First-principles data

crystal & symmetry & method & ΔH$_f$ [eV/atom] \\
\hline
Fe1 O3 V1 & R-3 & PBE+U & -2.12 \\